- 2H-WS2 (P63/mmc) with N on 1% of the S sites (3.7×10²⁰ cm⁻³), bulk layered crystal, periodic array of neutral dopants, at the undoped r2SCAN+rVV10 lattice, no spin-orbit coupling: LAK on r2SCAN+rVV10 geometries (remark: not checked against measurements) separation above the conduction band edge of the valley at 0.25 of the way from K to H, undoped host 0.164 eV, change upon doping in the energy offset from the CBM of the conduction valley at fractional position 0.25 on the path from K to H -0.039 eV